Calculated properties

crystal  symmetry  method  electron work function for the energetically most favorable surface orientation and termination [eV]
La4S2I3  P-3m1  r2SCAN+rVV10  3.97